NbBr5 (space group P-1, triclinic) / revPBE+D3 / cell parameter a 6.428 Å / b lattice parameter 7.029 Å / c-axis lattice parameter 9.569 Å / angle between the b and c axes 108.98 degrees / angle β between lattice vectors a and c 90.86 degrees / unit-cell parameter γ 116.07 degrees
AgAlTe2 (space group I-42d) / HSE06 / formation energy from the elements -0.50 eV atom⁻¹